Formula & System & Functional & Remark & Energy change on adsorption of the intact molecule (negative if bound) [eV] \\
\hline
clean ruthenium (0001) surface & H2O adsorbed on a full inhibitor layer of bis(dimethylamino)dimethylsilane (bound by SiMe2(NMe2)2 → SiC6H17N2* + ½ H2; 1.9 per nm²), 1.57 nm² cell & RPBE//r2SCAN+rVV10 & r2SCAN+rVV10 missed its lab check on layers' densities and losses; the reference surface relaxed to a lower form & 0.24 \\
methylated amorphous SiO2 (a model of SiOCH), with 2.8 Si-CH3 and 1.4 OH per nm² & (dimethylamino)dimethyl(octyl)silane adsorbed, 2.90 nm² cell & optB88-vdW//r2SCAN+rVV10 & not checked against measurements; one patch of a glass that a learned potential made; the slab may have a lower form & -1.41 \\
amorphous Ta2O5 with 4.7 OH per nm² & tetrakis(dimethylamido)hafnium adsorbed on a full inhibitor layer of acetic acid (bound by AcOH + OH* → C2H3O2* + H2O; 3.9 per nm²), 1.27 nm² cell & rev-vdW-DF2//r2SCAN+rVV10 & not checked against measurements; one patch of a glass that a learned potential made; the slab has a lower form & -0.92 \\
amorphous HfO$_2$ with 6.7×10¹⁴ OH/cm² & bis(ethylcyclopentadienyl)ruthenium adsorbed on a full inhibitor layer of butylphosphonic acid (bound by BuPO3H2 + OH* → PC4H10O3* + H2O; 3.3 per nm²), 1.19 nm² cell & HSE06-D3(BJ)//r2SCAN+rVV10 & not checked against measurements; one patch of a glass that a learned potential made & -0.79 \\
clean tungsten (110) surface & phenylphosphonic acid adsorbed, 1.13 nm² cell & optB88-vdW//r2SCAN+rVV10 & not checked against measurements & -3.56 \\
bare Mo(110) & 1-hexyne adsorbed, 1.12 nm² cell & RPBE//r2SCAN+rVV10 & not checked against measurements & -2.84 \\
amorphous Si3N4 with 4.3 NH2 and 4.3 NH per nm² & tetrakis(dimethylamido)hafnium adsorbed on a full inhibitor layer of 2,2,6,6-tetramethyl-3,5-heptanedione (enol) (bound by Hthd + NH2* → C11H19O2* + NH3; 1.7 per nm²), 1.16 nm² cell & r2SCAN+rVV10 & not checked against measurements; one patch of a glass that a learned potential made; the slab has a lower form & -0.69 \\
clean copper (111) surface & RuO4 adsorbed on a full inhibitor layer of butanoic acid (bound by nPrCOOH → C4H7O2* + ½ H2; 6.1 per nm²), 1.48 nm² cell & optB88-vdW//r2SCAN+rVV10 & not checked against measurements; it binds more strongly between the inhibitors; the adsorbed precursor is ionized, so this holds only at about one per cell & -0.71 \\
bare TiN(100) surface & (2,4-dimethylpentadienyl)(ethylcyclopentadienyl)ruthenium adsorbed on a full inhibitor layer of trimethoxy(propyl)silane (bound by Si(nPr)(OMe)3 → SiC5H13O2* + CH3O*; 1.7 per nm²), less one molecule per cell,, 1.78 nm² cell & rev-vdW-DF2//r2SCAN+rVV10 & not checked against measurements; its electronic state is in doubt & -0.83 \\
amorphous Al$_2$O$_3$ with 7.2×10¹⁴ OH/cm² & MoO2Cl2 adsorbed on a full inhibitor layer of butyl(dimethylamino)dimethylsilane (bound by SiMe2(nBu)(NMe2) + H* → SiC6H15* + C2H7N; 2.7 per nm²), less one molecule per cell,, 1.11 nm² cell & r2SCAN+rVV10 & not checked against measurements; includes a rearrangement of the surface; one patch of a glass that a learned potential made; the reference layer relaxed to a lower form; the slab has a lower form & -1.01 \\
bare C54-TiSi2(001) & bis(acetylacetonato)dioxomolybdenum adsorbed, 1.57 nm² cell & RPBE//r2SCAN+rVV10 & not checked against measurements; includes a rearrangement of the surface; the slab has a lower form & -1.50 \\